According to LAK on r²SCAN geometries, an In atom (bonded to 6 O; 3.75 Å from the defect) at an O vacancy holding one H (charge -1; as H on metal; the missing O was bonded to 2 In and 1 Zn; nearest metals Zn at 1.7 Å, In at 1.7 Å, In at 2.3 Å, Zn at 3.2 Å and In at 3.3 Å) in a-InGaZnO4 (low density, 5.53 g/cc) (remark: such values missed their lab check, which had only other elements; a learned potential made the glass; metals trap two of the electrons, and in HSE06 such forms are almost never as stable as charge +1) has a QCC C_Q for In-115 of 221 MHz.